Computed values

ordered CdTe0.5Se0.5 (space group P-4m2, no. 115) / DFT-r2SCAN / formation energy -0.65 eV/atom
Zn4CdTe4Se (space group Imm2, no. 44) / DFT-HSE06 / formation energy -0.65 eV/atom
Y2BaSi2O7F2 (space group P-1, no. 2) / DFT-r2SCAN / formation energy -3.67 eV/atom
CuRh2Ti (space group Fm-3m, no. 225) / r²SCAN+rVV10 / formation energy -0.56 eV/atom
Mn5Ga (space group Cmmm) / DFT-r2SCAN / formation energy -0.10 eV/atom
NiSr4 (space group Cmce, no. 64) / r²SCAN+rVV10 / formation energy 0.04 eV/atom
Ir3FeCs12F28 (space group Immm, no. 71) / DFT-HSE06 / formation energy -2.46 eV/atom
AgPdO2 (space group P2/m) / DFT-r2SCAN / formation energy -0.45 eV/atom
CsYHgSe3 (space group Cmcm) / r²SCAN+rVV10 / formation energy -1.46 eV/atom
GaPt5Sc6 (space group Cmmm, no. 65) / DFT-r2SCAN / formation energy -1.20 eV/atom
Y2BaS4 (space group Pnma, no. 62) / r²SCAN+rVV10 / formation energy -2.51 eV/atom
Ca5Si2N6 (space group C2/c, no. 15) / r²SCAN+rVV10 / formation energy -1.41 eV/atom